Computed values

Crystal, Space group, Case, Method, Remark, Result
Mn2Os2O7, I4122, -, r2SCAN+U, -, net moment per magnetic atom with spins free to turn 0.00 μB
wurtzite CuI, P63mc, -, r²SCAN, -, shear modulus 16 GPa; Young's modulus 42 GPa
YbSiBr6, "R-3, rhombohedral", -, r2SCAN+rVV10, -, formation energy -1.2 eV/atom
Ga5HfO3, "P2_1/c, monoclinic", nonmagnetic calculation, r²SCAN, -, density 6.92 g/cm³; cohesive energy 4.82 eV/atom; states at Fermi level 0.142 per eV per atom
Ti6Cr6SnGe5, "P-6, hexagonal", -, r²SCAN, -, formation energy -0.4 eV/atom
AuGa3O6, "P4/mbm, tetragonal", -, r²SCAN, -, volume 11 Å³/atom
Ca3SiSe5, "P2_1, monoclinic", -, r²SCAN, -, density 3.49 g/cm³; energy above competing phases 80 meV/atom; cohesive energy 4.26 eV/atom
Mn4PtAl2B4O12, "I-42m, tetragonal", -, r2SCAN+U, -, shear modulus 55 GPa; Young's modulus 146 GPa
AgCu2AsS4, I-42m, -, r²SCAN, -, bulk modulus 74 GPa
ZrTaCo2, "Cmcm, orthorhombic", -, GGA-PBEsol, -, formation energy -0.3 eV/atom
CaFeO3, "P6_3/mmc, hexagonal", -, r2SCAN+U, -, density 3.92 g/cm³; energy above competing phases 99 meV/atom
CaTi5Ag, "P6/mmm, hexagonal", -, r²SCAN, -, formation energy 0.2 eV/atom
ScRhCu2, "P3, trigonal", -, r²SCAN, -, density 8.11 g/cm³; energy above competing phases 29 meV/atom; cohesive energy 4.82 eV/atom; states at Fermi level 0.28 per eV per atom
ordered Mg0.5Zn0.5O, "P3m1, trigonal", -, r²SCAN, -, density 4.28 g/cm³; cohesive energy 4.47 eV/atom
SrCoMoN3, "P-1, triclinic", -, r²SCAN, -, largest atomic moment 1.57 μB; magnetisation 0.00 T; lead of parallel spins over the best other order -75 meV per magnetic atom
CrGe3, "P6/mmm, hexagonal", -, r²SCAN, -, formation energy 0.1 eV/atom
Li2Se, Pnma, -, HSE, -, theoretical band gap 4.1 eV
KBaRuH6, "I-4m2, tetragonal", -, r²SCAN, -, volume 15 Å³/atom
ScZr2Be3Si3, "P-62m, hexagonal", -, r²SCAN, -, theoretical band gap 0.0 eV
BaZnO2(11-22) slab, "P3_121, trigonal", -, r²SCAN, -, surface energy 0.9 J/m2
LiBC, I41md, -, r²SCAN, -, density 2.43 g/cm³; energy above competing phases 395 meV/atom; cohesive energy 5.18 eV/atom; states at Fermi level 0.12 per eV per atom
Sr4TaP, "P-3m1, trigonal", -, r²SCAN, -, density 3.56 g/cm³; energy above competing phases 71 meV/atom; cohesive energy 3.55 eV/atom; states at Fermi level 0.50 per eV per atom
Cr2CN, "C2/m, monoclinic", -, r²SCAN, -, lead of parallel spins over the best other order -76 meV per magnetic atom
GeTcO4, "P2_1/c, monoclinic", -, a test of r2SCAN's magnetic order (no splitting calculated), not an altermagnet, mean altermagnetic splitting in HSE06 0.000 eV